Task: estimate the r²SCAN+U result for BiMn3(BO3)4 in C2.
Answer: mean electron effective mass 3.00 electron masses

Q: What does r²SCAN+rVV10 give for C20H10O4 in P-1?
A: The mean electron effective mass is 6.10 electron masses.